Simulation summary

[r2SCAN] SnSe in F-43m: energy relative to the rocksalt structure = 295.1 meV/atom
[r2SCAN] WC-type HfN (remark: doubtful: it includes the strain energy of another functional's geometry): energy relative to the rocksalt structure = 402.4 meV/atom
[vdW-DF-cx] BaS in P63/mmc, NiAs-type starting geometry: energy relative to the rocksalt structure = 108.2 meV/atom
[r2SCAN] PbSe in P63/mmc (remark: doubtful: it includes the strain energy of another functional's geometry): energy relative to the rocksalt structure = 55.19 meV/atom
[rev-vdW-DF2] orthorhombic GeTe: energy relative to the rocksalt structure = 42.72 meV/atom
[optB88-vdW] GeS in F-43m: energy relative to the rocksalt structure = 288.6 meV/atom
[PBEsol] zinc blende ScN: energy relative to the rocksalt structure = 372.6 meV/atom
[PET-MAD-S 1.6 (machine-learned potential)] zinc-blende CdTe in F-43m: energy relative to the rocksalt structure = -163.8 meV/atom
[GFN1-xTB (tight binding)] VC in P63/mmc, NiAs-type starting geometry: energy relative to the rocksalt structure = 139.3 meV/atom
[PBEsol] CsCl-type AgCl: energy relative to the rocksalt structure = 120.3 meV/atom
[r2SCAN] B1 PbS, initialized in the R3m phase: energy relative to the rocksalt structure = 0.00 meV/atom, Poisson's ratio (Hill average) = 0.267, longitudinal speed of sound in a polycrystal = 3.743 km/s, transverse speed of sound in a polycrystal = 2.112 km/s, elastic Debye temperature = 234.8 K [measured: Poisson's ratio 0.267 (treated as isotropic solid), longitudinal speed of sound 3460 m/s (NaCl type), transverse speed of sound 1900 m/s, or 1.9 km/s (300 K, ultrasonic pulse-echo), Debye temperature 229 K (rock salt, 300 K)]
[PET-MAD-S 1.6 (machine-learned potential)] NaCl in P63/mmc: energy relative to the rocksalt structure = 65.59 meV/atom